DFT results

With r²SCAN, we obtain for La2Rh6SnB (R-3m) an absorption of a small sphere in water (400 to 700 nm) of 19 μm²/μm³ and an absorption of a small sphere in water (700 to 1350 nm) of 4.2 μm²/μm³.
Calculations on Sr2LaPd2 (P4/mbm) with r²SCAN yield an absorption of a small sphere in water (400 to 700 nm) of 22 μm²/μm³ and an absorption of a small sphere in water (700 to 1350 nm) of 6.6 μm²/μm³.